Calculated properties

Formula, Symmetry, Case, measured, Theory, Calculated largest gap near EF [eV], Calculated energy gap between occupied and unoccupied states [eV]
rutile NiF2, P42/mnm, under -0.8% of biaxial strain in the (001) plane, unstrained NiF2 (P42/mnm): band gap 9.0 eV, PBEsol, 1.126, 1.126
LiH, R-3m, under -2.4% of biaxial strain in the (111) plane, -, PBE0, 4.696, 4.696
Sb2Te3, -, "ultrathin sheet, in-plane strain εxx = εyy = -0.5%", -, PW91, 0.842, 0.842
ordered Mg0.5Zn0.5S0.75Se0.25, Cm, "+1.6% biaxial strain in the (10-10) plane, indexed on the ordered cell", -, PBEsol, 1.748, 1.748